Simulation summary

The reaction O-H* + hexyne → O-(hexyne·H)* (hexyne = 3-hexyne) on β-Si3N4(0001) with 6.0 OH and 6.0 NH per nm² (1.50 nm² cell) was studied in HSE06-D3(BJ)//r²SCAN+rVV10 (remark: r2SCAN+rVV10 missed its lab check on barriers; the slab has a lower form), where its activation energy from the adsorbed state equals 1.99 eV and its saddle-point energy relative to the isolated reactants equals 1.32 eV.

Within rev-vdW-DF2//r²SCAN+rVV10, the reaction AsH3(g) → AsH2* + H* (dissociative adsorption; AsH2 goes to the Ga atom and H to the P atom) at the two atoms of one dimer (bare Ga and bare P) on clean GaP(001) with the (2×4) mixed-dimer reconstruction (2.36 nm² surface cell) (remark: r2SCAN+rVV10 missed its lab check on barriers) is found to have an activation barrier relative to the adsorbed state of 0.80 eV, an energy of the transition state above the separated reactants of 0.37 eV and an energy barrier of the reverse step of 1.36 eV.

Within r²SCAN+rVV10, the ligand transfer F* + AlCl(CH3)2 → Cl* + AlF(CH3)2, which hands Cl to a top Zr atom (originally bonded to 6 F; already with 1 Cl in place of as many F) on β-ZrF4(100) (1.54 nm² cell) (remark: this method missed its lab check on barriers; a higher saddle may lie on the way; a lower path may exist) is found to have an activation barrier relative to the adsorbed state of 0.61 eV, a ΔETS (relative to the separated reactants) of -1.16 eV, an ETS − E_products(ads) of 0.51 eV and an effective activation energy Ea,eff (largest uphill climb from any state to a later one, desorption included) of 2.18 eV.

Within r²SCAN+rVV10, the reaction Mo(MeCp)(CO)2(NO) → Mo(MeCp)(CO)2* + NO* (Mo(MeCp)(CO)2(NO) = dicarbonyl(methylcyclopentadienyl)(nitrosyl)molybdenum) on clean Co(0001) surface (0.84 nm² supercell) (remark: this method missed its lab check on barriers; a higher saddle may lie on the way; other bonds change too) is found to have an activation energy from the adsorbed state of 0.59 eV and a saddle-point energy relative to the isolated reactants of -2.66 eV.

The reaction O-H* + AlCl3 → O-AlCl2* + HCl (first ligand exchange) on hydroxylated monoclinic HfO2(-111), with 2.3 terminal OH and 2.3 bridging OH per nm² (1.31 nm² supercell) was studied in RPBE//r²SCAN+rVV10 (remark: r2SCAN+rVV10 missed its lab check on barriers; other bonds change too; the saddle covers only part of the step; the saddle may be that of another motion), where its activation barrier (from the start of the path) equals 0.02 eV, its ΔETS (vs. separated reactants) equals -0.55 eV and its maximum rise in energy from any state to a later one on the full reaction and desorption profile equals 0.84 eV.

The reaction HfCl4 → HfCl3* + Cl* on bare W(110) (1.13 nm² cell) was studied in rev-vdW-DF2//r²SCAN+rVV10 (remark: r2SCAN+rVV10 missed its lab check on barriers), where its activation energy from the adsorbed state equals 0.12 eV and its saddle-point energy relative to the isolated reactants equals -2.62 eV.

The reaction aniline → C6H6N* + H* (by C-H scission) on bare RuO2(110) (1.18 nm² cell) was studied in RPBE//r²SCAN+rVV10 (remark: r2SCAN+rVV10 missed its lab check on barriers; its electronic state is in doubt; r2SCAN+rVV10's magnetism here may be an artefact), where its activation energy from the adsorbed state equals 0.64 eV and its saddle-point energy relative to the isolated reactants equals 0.03 eV.

Within HSE06-D3(BJ)//r²SCAN+rVV10, the reaction [C4H10O3P]* + Mo(PhEt)2 → [C4H10O3P]Mo(PhEt)* + PhEt (Mo(PhEt)2 = bis(ethylbenzene)molybdenum) at a full inhibitor layer of butylphosphonic acid (bound by BuPO3H2 + OH* → PC4H10O3* + H2O; 5.4 per nm²) on amorphous Al2O3 with 7.2×10¹⁴ OH/cm² (1.11 nm² supercell) (remark: not checked against measurements; crowded by its periodic images; from a constrained structure, not a true saddle; one patch of a glass that a learned potential made; the constraint may raise the top; the reference layer relaxed to a lower form; the slab has a lower form) is found to have an activation energy from the adsorbed state of 4.10 eV.

The reaction Nb-O + H2O → Nb-OH + H-O of one molecule with one Nb-O bond in Nb2O5 with an amorphous structure (for the bond with the lowest-lying transition state identified) was studied in rev-vdW-DF2 on r²SCAN+rVV10 geometries (remark: barely checked against measurements; a learned potential made the glass; probably about 0.2 eV too low, to judge by coupled cluster on molecules; the search is unsure in glasses with a metal; the molecule may have easier ways to react; the attacked bond doesn't fully break), where its Ea (from the molecule's lowest state next to the bond) equals 0.67 eV.

The reaction Si2H6(g) → Si2H5* + H* (dissociative adsorption) at neighbouring atoms of two dimers in one row (bare Si and bare Si) on clean Si(001)-2×1 (2.36 nm² cell) was studied in r²SCAN+rVV10 (remark: this method missed its lab check on barriers), where its activation barrier relative to the adsorbed state equals 0.12 eV, its energy of the transition state above the separated reactants equals -0.51 eV, its energy barrier of the reverse step equals 1.71 eV and its max(Ej − Ei) over all states i and later states j of the reaction path equals 0.12 eV.

The etch step (*O)3TiF + H2O(g) → (*O)2TiF(OH)···*OH (H2O adding across the Ti-O back bond; Ti in place of the reacting Si atom) on SiO2(101) surface in the α-cristobalite phase with a silanol number of 4.9 OH/nm² (single silanols) (1.63 nm² surface cell) was studied in rev-vdW-DF2//r²SCAN+rVV10 (remark: r2SCAN+rVV10 missed its lab check on barriers), where its activation barrier relative to the adsorbed reactants equals 0.67 eV, its ΔETS vs. isolated reactants equals 0.07 eV and its Ea (reverse) equals 0.14 eV.

Within RPBE//r²SCAN+rVV10, the etch step *Ga + *OH + HF(g) + H2O(g) → *Ga-F + H2O(g) + H2O(g) (HF turning OH into H2O, with H2O as the proton's relay) on (0001) surface of GaN with three quarters of the topmost gallium atoms capped by OH and the remainder by H2O (1.05 nm² surface cell) (remark: not checked against measurements; a barrierless path may exist; a lower path may exist; other bonds change too; the polar slab has an unscreened field; the surface is metastable, as it has a lower form) is found to have an activation barrier relative to the adsorbed state of 0.53 eV and an effective activation energy Ea,eff (largest uphill climb from any state to a later one, desorption included) of 0.84 eV.

The etch step CH3Cl(g) → CH3 (on 3 Ru) + Cl (on 3 Ru) (CH3Cl breaking its C-Cl bond) on clean Ru(0001) surface (1.01 nm² surface cell) was studied in RPBE//r²SCAN+rVV10 (remark: not checked against measurements), where its activation barrier relative to the adsorbed state equals 0.96 eV, its ΔETS (relative to the separated reactants) equals 1.00 eV, its Eb,rev equals 2.44 eV and its largest cumulative energy rise between any state and a later one on the reaction pathway equals 1.00 eV.

Within ωB97M-V//r²SCAN+rVV10, the reaction O-H* + Ru(chd)(CO)3 → O-Ru(CO)3(chd·H)* (Ru(chd)(CO)3 = tricarbonyl(1,3-cyclohexadiene)ruthenium) on amorphous TiO2 with 4.1×10¹⁴ OH/cm² (1.46 nm² supercell) (remark: r2SCAN+rVV10 missed its lab check on barriers; one patch of a glass that a learned potential made) is found to have an activation energy from the adsorbed state of 0.88 eV and a saddle-point energy relative to the isolated reactants of -0.08 eV.

The reaction CH3* + H* → CH4(g) (recombinative desorption) at two bonded surface atoms (Ga-CH3 and As-H) on otherwise clean GaAs(110) (1.35 nm² cell) was studied in RPBE//r²SCAN+rVV10 (remark: r2SCAN+rVV10 missed its lab check on barriers; a higher saddle may lie on the way), where its E_act equals 1.48 eV and its barrier for the back reaction of the adsorbed products equals 2.03 eV.

The reaction O-H* + MoF6 → O-MoF5* + HF on a-MoO3 with 4.1 OH/nm² (Mo native oxide model) (1.46 nm² supercell) was studied in rev-vdW-DF2//r²SCAN+rVV10 (remark: r2SCAN+rVV10 missed its lab check on barriers; a higher saddle may lie on the way; an unconfirmed saddle; one patch of a glass that a learned potential made), where its activation energy from the adsorbed state equals 1.05 eV and its saddle-point energy relative to the isolated reactants equals 0.88 eV.

Within r²SCAN on r²SCAN+rVV10 geometries, the reaction Ga-O + H2O → Ga-OH + H-O of one molecule with one Ga-O bond in Ga2O3 with an amorphous structure (single 1.89 Å bond picked for low TS energy, attacked Ga 5-fold coordinated by O, leaving O 3-fold coordinated by Ga with its other bonds at 103° and 118° to this one) (remark: barely checked against measurements; a learned potential made the glass; other bonds change too; probably about 0.2 eV too low, to judge by coupled cluster on molecules; the search is unsure in glasses with a metal; next to no barrier is left with zero-point energy) is found to have an Ea (from the molecule's lowest state next to the bond) of 0.00 eV.

Within PBE0-D3(BJ) on r²SCAN+rVV10 geometries, the reaction Si-Si + H2O → Si-OH + H-Si of one molecule with one Si-Si bond in H12Si108 model of a-Si:H with 10% H (at one 2.45 Å bond picked for a low transition state, with the attacked Si bonded to 1 H and 3 Si, and the leaving Si to 4 Si at angles of 109°, 119° and 122° to the bond) (remark: barely checked against measurements; a learned potential made the glass; probably about 0.2 eV too low, to judge by coupled cluster on molecules) is found to have an Ea (from the molecule's lowest state next to the bond) of 0.93 eV.

The reaction RuO4 → RuO3* + O* on bare tetragonal W2N(001), of the β-Mo2N type (1.46 nm² cell) was studied in optB88-vdW//r²SCAN+rVV10 (remark: r2SCAN+rVV10 missed its lab check on barriers; a higher saddle may lie on the way; its electronic state is in doubt; other bonds change too; the saddle may be that of another motion; the slab has a lower form), where its activation energy from the adsorbed state equals 0.88 eV and its saddle-point energy relative to the isolated reactants equals -9.37 eV.

Within PBE0-D3(BJ) on r²SCAN+rVV10 geometries, the reaction Si-O + CH3OH → Si-OCH3 + H-O of one molecule with one Si-O bond in low-k organosilicate glass (SiCOH) with a 2:3 CH3:Si ratio (Si27C18O45H54 supercell) (for the bond with the lowest-lying transition state identified) (remark: barely checked against measurements; the glass is a bond-switching model; probably about 0.2 eV too low, to judge by coupled cluster on molecules) is found to have an Ea (from the molecule's lowest state next to the bond) of 1.30 eV.

The reaction O-H* + Mo(NtBu)2(NMe2)2 → O-Mo(NtBu)(NHtBu)(NMe2)2* (Mo(NtBu)2(NMe2)2 = bis(tert-butylimido)bis(dimethylamido)molybdenum) on amorphous Ta2O5 with 4.7×10¹⁴ OH/cm² (1.27 nm² supercell) was studied in r²SCAN+rVV10 (remark: this method missed its lab check on barriers; a lower, reacted state exists; crowded by its periodic images; one patch of a glass that a learned potential made; the slab has a lower form), where its activation energy from the adsorbed state equals 0.63 eV.

The reaction Cl* + H* → HCl(g) (recombinative desorption) at neighbouring atoms of two dimers in one row (Si-Cl and Si-H) on otherwise clean 2×1-reconstructed Si(001) with one As atom at the closest like top site that shares no bond with the site (2.36 nm² surface cell) was studied in RPBE//r²SCAN+rVV10 (remark: r2SCAN+rVV10 missed its lab check on barriers; a lower path may exist; no saddle was found), where its E_act equals 2.12 eV.

The reaction CH3* + H* → CH4(g) (recombinative desorption) at two bonded surface atoms (Ga-CH3 and N-H) on otherwise clean (10-10)-oriented In0.25Ga0.75N surface (1.39 nm² surface cell) was studied in ωB97M-V//r²SCAN+rVV10 (remark: r2SCAN+rVV10 missed its lab check on barriers; one random arrangement of the alloy), where its E_act equals 2.58 eV and its barrier for the back reaction of the adsorbed products equals 1.18 eV.

Within RPBE//r²SCAN+rVV10, the reaction SiCl2(g) + Cl* → SiCl3* (insertion in a surface bond) at a surface Si atom on Cl-terminated Si(001)-(2×1) with one subsurface C atom directly below the reaction site (2.36 nm² surface cell) (remark: not checked against measurements) is found to have an activation barrier relative to the adsorbed state of 0.85 eV, an energy of the transition state above the separated reactants of 1.02 eV, an energy barrier of the reverse step of 1.05 eV and a max(Ej − Ei) over all states i and later states j of the reaction path of 1.16 eV.